| formula | space group | system | method | remark | result |
|---|---|---|---|---|---|
| LiSbS2 | C2/c | +1.6% uniaxial strain along [010] | r2SCAN+D3(BJ) | - | atomic volume 20.7 Å³/atom |
| NiCl2 | C2/m | - | rev-vdW-DF2 | not the ground state; doubtful | conduction-band effective mass 1.23 m0 |
| ordered MoSe0.5S1.5 | - | 2D slab, biaxial in-plane strain ε = -0.8% | DFT-LDA | - | average nearest-neighbour interatomic distance 2.388 Å; thickness d from the bottommost to the topmost atom 3.272 Å; minimum distance from Mo to its nearest neighbors 2.364 Å; d_max from Mo to its first coordination shell 2.494 Å |
| VTa2Si6 | Fmmm | - | optB86b-vdW | - | average DOS within approximately ±0.2 eV of the Fermi level 0.340 states/eV per atom |
| Al3P2As | Imm2 | - | DFT (PBEsol) | - | reciprocal of the direction-averaged inverse hole effective mass 0.301 m0 |
| ordered Mg0.5Zn0.5O | R3m | +0.5% equibiaxial strain in (0001) | rigid-ion Morse (force field) | - | lowest zone-centre optic mode frequency (negative when imaginary) 114.8 cm⁻¹ |
| CrHg2O4 | C2/c | - | r2SCAN+rVV10 | - | formation enthalpy -1.16 eV atom⁻¹ |
| SnZrBa2O6 | P4/mmm | +2.4% equibiaxial strain in (110) | LAK | - | atomic volume 15.3 Å³/atom |
| InScO3 | C2/m | on the lattice of InGaO3 | WC | - | calculated smallest direct gap 3.446 eV |
| GeSi2O6 | C222 | +1.5% uniaxial strain along [001] | PET-OMAD-S+D3(BJ) (machine-learned potential) | - | atomic volume 14.5 Å³/atom |
| SnCuO2 | P4mm | - | rev-vdW-DF2 | doubtful | average DOS within approximately ±0.2 eV of the Fermi level 0.300 states/eV per atom |
| ordered NiGe0.25Si0.75 | Pm | -3% equibiaxial strain in (001) | MACE-MPA-0 (machine-learned potential) | - | atomic volume 12.1 Å³/atom |